Task: estimate the PBEsol on HSE06 geometries result for a carbon dopant on an oxygen site next to a scandium dopant on a hafnium site in monoclinic HfO2 (P2_1/c, no. 14) (charge +2, spin 1/2, on the O site with 3 Hf at a mean 2.08 Å, about C1 symmetry, nucleus: Sc with 6 O at 2.04 to 2.24 Å and 1 C at 2.65 Å, part of the defect, 2.65 Å from the atom with the most spin).
Answer: net spin within the atom's Voronoi cell 0.006 electrons

Q: What does HSE06 give for a gold dopant on a silicon site in beta-SiC (3C polytype, charge +1, spin 1, about C1 symmetry, nucleus: Au with 4 C at 2.10 to 2.12 Å, part of the defect, 2.12 Å from the atom with the most spin) (remark: the ground state is unsure)?
A: The net spin within the atom's Voronoi cell is 0.362 electrons, the atomic s spin population ρs (PAW sphere) is -0.014 electrons, the spin-up minus spin-down p occupation in the atom's PAW sphere is 0.176 electrons and the d-projected spin magnetization within the atom's PAW sphere is 0.183 electrons.

Q: What does r2SCAN on HSE06 geometries give for B on In's site next to interstitial H in zinc-blende InP (F-43m) (charge 0, spin 1/2, about C3v symmetry, nucleus: In with 4 P at 2.55 to 2.56 Å, 6.29 Å from the atom with the most spin, mean of 3 alike) (remark: this charge is never the stable one)?
A: The net spin within the atom's Voronoi cell is 0.006 electrons.

Task: estimate the DD-PBE0 on HSE06 geometries result for Sn on Ga's site next to interstitial F in wurtzite GaN (P63mc) (charge +1, spin 1/2, about C1 symmetry, nucleus: Sn with 4 N at 2.05 to 2.07 Å and 1 F at 2.23 Å, part of the defect, 4.08 Å from the atom with the most spin).
Answer: net spin within the atom's Voronoi cell 0.000 electrons